We ran r²SCAN+rVV10 on a surface Si atom (bonded to 4 Ni and Si, and to Si of the adsorbate; 0.1 Å above the adsorbate-free surface's top heavy atom) beside reacted SiF4 (split into F3Si (on Si) and F (on Si)) on bare NiSi(010), in the setting Pnma, whose b is the shortest axis (coverage 0.89 per nm²) (remark: the thin slab distorts; the surface is metastable, as it has a lower form; other products may be lower) and found that its shortest Si-Ni bond distance is 2.27 Å, its maximum Si–Ni bond length is 2.44 Å, its d(Si–Si) is 2.47 Å and its d(Si–Si) to the adsorbate is 2.33 Å.